First-principles data

According to r2SCAN+rVV10, the reaction O-AlMe(OiPr)* + N2O → O-Al(OMe)(OiPr)* + N2 (oxidant's insertion; following O-H* + AlMe2(OiPr) → O-AlMe(OiPr)* + CH4; the grafted Al is bonded to one O and one OH of the surface) on α-Al2O3(0001) hydroxylated to 15.3 bridging OH/nm² (lateral cell size 1.37 nm²) has a length of the new Al-O bond in the product of 1.72 Å and a length of the new C-O bond in the product of 1.39 Å.